Calculated properties

Compound & Case & Functional & Remark & Result \\
\hline
Zn in place of one Si atom in the top plane of the Mo/Si-terminated tetragonal MoSi2(110) surface & - & BEEF-vdW on rescaled rev-vdW-DF2 geometries & the same calculation in rev-vdW-DF2 missed its lab check on pure metals & Zn_Si defect formation energy with chemical potentials from solid Zn and solid Si 0.20 eV; E_segr from a like site at 4.5 Å depth to this site (negative if exothermic) -1.07 eV \\
In in place of one Cu atom 3.7 Å below the Cu(110) surface & - & r²SCAN+rVV10 on rescaled rev-vdW-DF2 geometries & the same calculation in rev-vdW-DF2 missed its lab check on pure metals & substitution energy E_sub with InH3 gas minus 3/2 H2 as the In reservoir and solid Cu as the Cu reservoir -1.68 eV \\
substitutional Ru impurity at a lattice site 4.3 Å beneath the (111) surface of Rh & - & r²SCAN+rVV10 on rescaled rev-vdW-DF2 geometries & the same calculation in rev-vdW-DF2 missed its lab check on pure metals; the slab may have a lower magnetic state & Ru_Rh defect formation energy with chemical potentials from solid Ru and solid Rh 0.03 eV \\
Zn_Al in Al3Ta(110) (Al termination, depth 5.3 Å) & - & RPBE on rescaled rev-vdW-DF2 geometries & the same calculation in rev-vdW-DF2 missed its lab check on pure metals & Zn_Al defect formation energy with chemical potentials from solid Zn and solid Al 0.43 eV \\
substitutional Cl impurity at a lattice site 4.5 Å beneath the (0001) surface of Ti & Cl relaxes off the site & rev-vdW-DF2 & this method missed its lab check on pure metals; magnetic, but relaxed without spin; a whole plane shifted sideways, so it may depend on the slab's size & substitution energy of Cl for Ti (Cl referenced to gas-phase HCl minus ½ H2, Ti to solid Ti) 0.78 eV \\
Cl in place of one N atom 4.3 Å below the TiN(100) surface & - & rev-vdW-DF2 & this method missed its lab check on pure metals & substitution energy (Cl taken from gaseous HCl minus ½ H2, N returned to gaseous NH3 minus 3/2 H2) 4.46 eV \\
Mo_Ni in a-Ni60Nb40 & mean over sites & PBEsol on r²SCAN geometries & not checked against measurements; a learned potential made the glass; only 2 sites gave a value & formation energy of the substitutional atom, bulk Mo and Ni references 1.10 eV \\
Cu-doped stepped Ru(10-15) (one dopant atom on the Ru site 3.9 Å below the surface) & - & RPBE on rescaled rev-vdW-DF2 geometries & the same calculation in rev-vdW-DF2 missed its lab check on pure metals & Cu_Ru defect formation energy with chemical potentials from solid Cu and solid Ru 0.79 eV \\
TiSi(210) slab with one F atom substituted at the Ti site 3.1 Å below its Si/Ti-terminated surface & axes b < c < a, F relaxes off the site & RPBE on rescaled rev-vdW-DF2 geometries & the same calculation in rev-vdW-DF2 missed its lab check on pure metals & substitution energy of F for Ti (F referenced to gas-phase HF minus ½ H2, Ti to solid Ti) 3.65 eV; E_segr from a like site at 5.1 Å depth to this site (negative if exothermic) -0.61 eV \\
substitutional F on one Si site 2.5 Å below the Si-terminated (112) surface of tetragonal WSi2 & - & rev-vdW-DF2 & this method missed its lab check on pure metals; metastable, as the impurity lies over 1 eV lower away from the site & substitution energy of F for Si (F referenced to gas-phase HF minus ½ H2, Si to solid Si) 3.14 eV; E_segr from a like site at 4.4 Å depth to this site (negative if exothermic) -0.19 eV \\
Co/Si-terminated CoSi(100) with one Co atom 3.0 Å below the surface replaced by Ta & - & r²SCAN+rVV10 on rescaled rev-vdW-DF2 geometries & the same calculation in rev-vdW-DF2 missed its lab check on pure metals; the slab may have a lower magnetic state; the clean slab may be magnetic & substitution energy of Ta for Co relative to solid Ta and ferromagnetic bulk Co 2.15 eV \\
Mo(110) with one top-layer Mo atom replaced by Mg & - & RPBE on rescaled rev-vdW-DF2 geometries & the same calculation in rev-vdW-DF2 missed its lab check on pure metals & Mg_Mo defect formation energy with chemical potentials from solid Mg and solid Mo -0.36 eV; E_segr from a like site at 4.4 Å depth to this site (negative if exothermic) -1.11 eV \\